First-principles data

trigonal NiRhAl in #164 by r²SCAN => theoretical density 8.38 g cm⁻³, energy relative to competing phases 122 meV atom⁻¹, cohesive energy per atom 5.21 eV atom⁻¹, total density of states (TDOS) at EF 0.34 per eV per atom
monoclinic BaPd2S4 in #11 by r²SCAN => theoretical density 5.05 g cm⁻³, energy relative to competing phases -24 meV atom⁻¹, cohesive energy per atom 4.15 eV atom⁻¹
trigonal Zr3C2 in #164 by r²SCAN => theoretical density 6.28 g cm⁻³, cohesive energy per atom 7.31 eV atom⁻¹, total density of states (TDOS) at EF 0.378 per eV per atom
rhombohedral Tl2BaO2 in #166 by r2SCAN+rVV10 => theoretical density 8.63 g cm⁻³, energy relative to competing phases 28 meV atom⁻¹, cohesive energy per atom 4.08 eV atom⁻¹
YMg2Au3 in P-3m1 by r²SCAN => theoretical density 10.24 g cm⁻³, energy relative to competing phases 18 meV atom⁻¹, cohesive energy per atom 3.69 eV atom⁻¹, total density of states (TDOS) at EF 0.41 per eV per atom
orthorhombic Dy2OS2 in #62 by r²SCAN => theoretical density 6.77 g cm⁻³, energy relative to competing phases 12 meV atom⁻¹
hexagonal Fe6Ga2B in #189 by r²SCAN => theoretical density 7.74 g cm⁻³, energy relative to competing phases 20 meV atom⁻¹, cohesive energy per atom 4.57 eV atom⁻¹, total density of states (TDOS) at EF 0.63 per eV per atom
trigonal ordered CdTe0.8Se0.2 in #156 by r²SCAN => theoretical density 5.63 g cm⁻³, energy relative to competing phases 14 meV atom⁻¹, cohesive energy per atom 2.29 eV atom⁻¹
trigonal V2C in #164 by r²SCAN => theoretical density 5.86 g cm⁻³, energy relative to competing phases 12 meV atom⁻¹, cohesive energy per atom 6.21 eV atom⁻¹, total density of states (TDOS) at EF 0.35 per eV per atom [lab value: density = 5.75 g/cm³ (Mo2C type, x-ray)]
tetragonal CoIn7As8S32 in #82 by r2SCAN+rVV10 => theoretical density 3.45 g cm⁻³, energy relative to competing phases 107 meV atom⁻¹, cohesive energy per atom 3.33 eV atom⁻¹
orthorhombic YSbSe3 in #62 by r2SCAN+rVV10 => theoretical density 5.73 g cm⁻³, energy relative to competing phases 54 meV atom⁻¹, cohesive energy per atom 4.24 eV atom⁻¹
tetragonal Cd4Te2SeS in #82 by r2SCAN+rVV10 => theoretical density 5.55 g cm⁻³, energy relative to competing phases 14 meV atom⁻¹, cohesive energy per atom 2.62 eV atom⁻¹
tetragonal Ag2ZnSiTe4 in #121 by r2SCAN+rVV10 => theoretical density 5.78 g cm⁻³, energy relative to competing phases 34 meV atom⁻¹, cohesive energy per atom 3.02 eV atom⁻¹
shandite-type Ni3Sn2S2 by r²SCAN => theoretical density 6.95 g cm⁻³, energy relative to competing phases 1 meV atom⁻¹, cohesive energy per atom 4.16 eV atom⁻¹, total density of states (TDOS) at EF 0.40 per eV per atom [lab value: density = 6.97 g/cm³ (rhombohedral, calculated from X-ray cell)]
hexagonal SrO in #194 by r²SCAN => theoretical density 4.24 g cm⁻³, cohesive energy per atom 5.21 eV atom⁻¹ [lab value: SrO (Fm-3m): cohesive energy = 5.19 eV per atom; SrO (cubic, Fm-3m): density = 4.99 g/cm³ (single crystal, 300 K)]
tetragonal Pr2Ni3P4 in #115 by r²SCAN => theoretical density 6.60 g cm⁻³, energy relative to competing phases 5 meV atom⁻¹, total density of states (TDOS) at EF 0.35 per eV per atom
trigonal Ba24Hf5RuO36 in #147 by r²SCAN => theoretical density 6.75 g cm⁻³, energy relative to competing phases 48 meV atom⁻¹, cohesive energy per atom 5.88 eV atom⁻¹
Dy2Rh3Si5 in C2/c by r²SCAN => theoretical density 7.94 g cm⁻³, energy relative to competing phases -30 meV atom⁻¹, total density of states (TDOS) at EF 0.37 per eV per atom
cubic Ca2Fe2O7 in #227 by r2SCAN+U => theoretical density 4.13 g cm⁻³, energy relative to competing phases 145 meV atom⁻¹, total density of states (TDOS) at EF 0.13 per eV per atom
Ga2TeS2 in I41md by r²SCAN => theoretical density 4.21 g cm⁻³, energy relative to competing phases -21 meV atom⁻¹, cohesive energy per atom 3.45 eV atom⁻¹
Bi7TiSi8O28 in P1 by r²SCAN => theoretical density 6.24 g cm⁻³, energy relative to competing phases 70 meV atom⁻¹, cohesive energy per atom 5.47 eV atom⁻¹
triclinic Zn7Be8OsS16 in #1 by r²SCAN => theoretical density 3.78 g cm⁻³, energy relative to competing phases 156 meV atom⁻¹, cohesive energy per atom 3.90 eV atom⁻¹
tetragonal Pt4Cu3Al in #139 by r²SCAN => theoretical density 15.25 g cm⁻³, energy relative to competing phases -4 meV atom⁻¹, cohesive energy per atom 5.23 eV atom⁻¹, total density of states (TDOS) at EF 0.37 per eV per atom
tetragonal Ni4Cu5 in #139 by GGA-PBEsol => theoretical density 9.41 g cm⁻³, energy relative to competing phases 23 meV atom⁻¹, total density of states (TDOS) at EF 0.97 per eV per atom
orthorhombic Y2O2(CO3) in #63 by r²SCAN => theoretical density 4.62 g cm⁻³, energy relative to competing phases 32 meV atom⁻¹, cohesive energy per atom 6.82 eV atom⁻¹
Bi3Ta12WO36 in P1 by r²SCAN => theoretical density 8.83 g cm⁻³, energy relative to competing phases 84 meV atom⁻¹, cohesive energy per atom 6.83 eV atom⁻¹
rhombohedral BaCu4Ge2 in #166 by r²SCAN => theoretical density 7.08 g cm⁻³, energy relative to competing phases 48 meV atom⁻¹, cohesive energy per atom 3.85 eV atom⁻¹, total density of states (TDOS) at EF 0.33 per eV per atom
orthorhombic Fe3Al2 in #43 by r²SCAN => theoretical density 5.82 g cm⁻³, energy relative to competing phases 82 meV atom⁻¹, cohesive energy per atom 4.39 eV atom⁻¹, total density of states (TDOS) at EF 0.49 per eV per atom
monoclinic BaBi2O4 in #15 by r²SCAN => theoretical density 6.69 g cm⁻³, energy relative to competing phases 31 meV atom⁻¹, cohesive energy per atom 4.37 eV atom⁻¹
orthorhombic HfGeTe4 in #36 by vdW-DF3-opt2 => theoretical density 7.24 g cm⁻³, energy relative to competing phases -3 meV atom⁻¹ [lab value: density = 7.35 g/cm³ (orthorhombic, 113 K, X-ray density)]
ZnZrNb2O8 in P2 by r²SCAN => theoretical density 5.58 g cm⁻³, energy relative to competing phases 17 meV atom⁻¹, cohesive energy per atom 6.45 eV atom⁻¹
rhombohedral MoF3 in #167 by r²SCAN => theoretical density 4.47 g cm⁻³, energy relative to competing phases -123 meV atom⁻¹, cohesive energy per atom 4.66 eV atom⁻¹ [lab value: density = 4.64 g/cm³ (VF3 type, rhombohedral, powder, directly observed density, not X-ray)]